Computed values

Formula & Space group & Case & Theory & Remark & Result \\
\hline
loss of the N(CH3)2 ligand from adsorbed Al(N(CH3)2)(Cp) to form surface-bound Al(Cp) and N(CH3)2 species on Al/Ru-terminated RuAl(110) & - & - & harmonic transition-state theory on optB88-vdW//rev-vdW-DF2 & the same calculation in rev-vdW-DF2 missed its lab check on barriers; an adsorbate's ring lies on the surface, and has nearly left its metal; the saddle has no imaginary mode on a rigid slab; a much lower path may exist & log₁₀ of the forward rate constant k_f (s⁻¹) at 200 °C 2.1; log₁₀ of the forward rate constant k_f (s⁻¹) at 300 °C 4.1; log₁₀ of the forward rate constant k_f (s⁻¹) at 400 °C 5.4; log10 of the reverse reaction rate per site in s⁻¹ at unit coverages and 300 °C 9.0 \\
surface-hydroxylated m-HfO2(-111) (2.3 OH_t and 2.3 OH_br per nm²) & - & surface Hf atom (bonded to 6 O, and to O of the adsorbate; 1.6 Å below the adsorbate-free surface's top heavy atom) beside intact adsorbed RuCpEt(CO)2, surface coverage 0.76 nm⁻² & PBEsol ΔSCF on r2SCAN+rVV10 geometries & its lab check passed, but had no case like this; less sure for a transition metal in a compound & Hf 4f7/2 core-level shift with respect to the substrate line 0.27 eV \\
a shorted capacitor of tetragonal (P4mm) KNbO3 (001) between Ir-ended IrAl(001) electrodes & - & 16 cation planes thick, ending in NbO2 below and KO above, CsCl-type IrAl strained to fit the film, abrupt single-domain model, polarized toward the top interface, planes counted from the interface that the polarization points away from & r2SCAN+rVV10 & not checked against measurements; the electrode is strained by up to 6.1% & average Bader charge of the cations in cation plane 13 2.85 e; average Bader charge of the cations in cation plane 14 0.83 e; average Bader charge of the cations in cation plane 15 2.78 e; average Bader charge of the cations in cation plane 16 0.78 e \\
β-gallia & C2/m & native O interstitial neighboring a Ti substitutional on Ga (O_{i}–Ti_{Ga}), charge 0, spin 1/2, on the Ga site with 6 O at a mean 2.00 Å, about C1 symmetry, nucleus: Ti with 7 O at 1.92 to 2.22 Å, part of the defect, 1.93 Å from the atom with the most spin & HSE06 & not checked against measurements; this charge is never the stable one & ⁴⁷Ti quadrupolar coupling constant 26.8 MHz; quadrupole asymmetry parameter 0.73 \\
dizinc stannate & P4_122 & Li substitutional on Zn (Li_{Zn}), Wyckoff 4a site, 6-fold coordinated by O, mean neighbour distance 2.12 Å & DD-RSH-CAM & the carriers may be the host's own; a charge may not be stable; this method missed its lab check & highest stable charge state 1 e \\
amorphous In-Ga-Zn-O (In:Ga:Zn = 2:1:2) & - & O atom (bonded to 2 Ga and 2 Zn; 2.93 Å from the defect) at an O vacancy with one H 2.2 Å away (charge -1; as H on metal; the missing O was bonded to 3 In and 1 Ga; the metals nearest to the vacant site are Ga at 1.6 Å, In at 2.2 Å, In at 2.5 Å, In at 2.5 Å and Ga at 3.4 Å) & LAK on r2SCAN geometries & such values missed their lab check; a learned potential made the glass; it may ionize in a larger cell; metals trap two of the electrons, and in HSE06 such forms are almost never as stable as charge +1 & ¹⁷O QCC (C_Q) 2.59 MHz \\
bare bixbyite Y2O3(111) & - & reaction Y* + SiBr4(g) → [1 Si in Y's place, with 1 Br adsorbed]* + YBr3(g) at a top Y atom (originally bonded to 5 O), 1.94 nm² cell & r2SCAN+rVV10 & not checked against measurements & conversion energy ΔE_conv -2.37 eV \\
loss of the Cp ligand from surface-bound AlH2Cp, with AlH2 and Cp both left adsorbed, on Al/Rh-terminated RhAl(110) & - & - & rev-vdW-DF2 & this method missed its lab check; an adsorbate's ring lies on the surface, and has nearly left its metal & activation energy from the adsorbed reactant 0.35 eV \\
In-Ga-O in the amorphous phase (In:Ga at. ratio 3:1) & - & O vacancy holding two H (charge 0) & r2SCAN & not checked against measurements; a learned potential made the glass; with the core hole its sign may differ & mean of 8 per-site averages of the initial-state O 1s XPS binding energy shift for oxygen within 4 Å of the defect, with respect to the same atoms in its absence 0.02 eV; defect-induced change in the average initial-state 1s binding energy of the same oxygen atoms within 4 Å of the defect (minimum across 8 sites) -0.02 eV; initial-state O 1s core-electron binding energy shift (ΔCEBE) from the same atoms in the defect-free host, averaged over O within 4 Å of the defect, maximum of 8 sites sampled 0.07 eV; 1σ dispersion of the initial-state O 1s binding energy shift among 8 sites, averaged per site over O within 4 Å of the defect, relative to the same atoms without the defect 0.03 eV \\
CaF2 (111) & - & reaction Ca* + 2 F* + CH3OH(g) → Ca vacancy + CaF(OCH3)(g) + HF(g) at a top Ca atom (originally bonded to 7 F), 1.52 nm² slab cell & r2SCAN+rVV10 & this method missed its lab check on which materials etch & energy of the overall reaction per atom removed 7.22 eV \\
vacancy-compensated Eu-doped Pca2₁ HfO2, Eu on 18.8% of cation sites and vacancies on 4.69% of O sites & - & 0 GPa, Hf26Eu6O61 quasirandom supercell, single configuration & r2SCAN & not checked against measurements; the polar phase is strongly distorted; a more distorted form of the stress-free polar phase is lower; 4f levels left out & calculated electronic band gap (counting any defect levels) 4.54 eV \\
metal-insulator-metal structure with Pt(111) electrodes and an amorphous ZrO2 dielectric & - & mean line of the regular O atoms 3 to 5.5 Å from the metal in the amorphous ZrO2 in a stack & PBEsol ΔSCF on r2SCAN geometries & one small model of the interface; the oxide's binding energies are probably too high & O 1s XPS peak position in binding energy (E_F = 0, calibrated to one measured peak) 529.35 eV \\
rutile GeO2 & P42/mnm & N on O's site next to N on O's site, charge +1, spin 1/2, about C1 symmetry, nucleus: Ge with 5 O at 1.86 to 1.94 Å and 1 N at 1.96 Å, 2.74 Å from the atom with the most spin & r2SCAN on HSE06 geometries & this charge is never the stable one; the isotropic part lacks core polarization & isotropic ⁷³Ge hyperfine constant -24.0 MHz; ⁷³Ge axial hyperfine parameter b (defined by A∥ = a + 2b) -1.29 MHz \\
SiF3-NHSi(NH2)3 + HF reaction in water (Si–N bond breaking, silicon nitride cluster model) & - & associative pathway, 3 additional explicit waters, etchant concentration 1 mol/L & ωB97M-V/SMD//B3LYP-D4 & this method missed its lab check & Gibbs free energy of the reactant complex relative to the separated reactants at 25 °C 5.7 kJ mol⁻¹; ΔG‡(TS1) vs. separated reactants (Si–F formation, 25 °C) 12.0 kJ mol⁻¹; G_rel of the 1st intermediate (adduct, T = 25 °C, referenced to separated reactants) -51.9 kJ mol⁻¹; G(TS2) − ΣG(isolated reactants) for the Si–O bond-forming step at 25 °C -23.1 kJ mol⁻¹; free energy of intermediate 2 (an adduct) with respect to the isolated reactants at 25 °C -30.1 kJ mol⁻¹; G_rel of the 3rd TS (2 H transfers, T = 25 °C, separated reactants as reference) -2.4 kJ mol⁻¹ \\
transition state in the aqueous oxidation of the Si-Si bond of SiH2(OH)-SiH3 (a cluster model of silicon) by ClO⁻ & - & 3 further explicit waters, etchant at 1 mol/L, one-step oxidation; at this point: 2 Si-O bonds form, Si-Si breaks and O-Cl breaks & B3LYP-D4/C-PCM & - & Si–Si distance to the leaving group 2.355 angstrom; abs(ν_imag) 99 1/cm; Si···O distance for the bond being formed 2.305 angstrom; ∠(forming bond, bond to LG) 81 degrees \\
amorphous SiO2 surface model (OH coverage = 4.1 nm⁻²) & - & band of the O-H stretch of OH bonded to Si (one mode per cell) at the reacting site after the step (O)2Hf(NEtMe)2* + H2O → (O)2Hf(NEtMe)(OH)* + HNEtMe (earlier: Hf(NEtMe)4 binds at O-H and loses NEtMe as HNEtMe, then the grafted group loses NEtMe as HNEtMe to another O-H), 1.5 nm² per periodic cell & rev-vdW-DF2 & such values missed their lab check in r2SCAN+rVV10; one small patch, and a learned potential made the glass; the product may have lower forms & band position (harmonic approximation) 3684 1/cm \\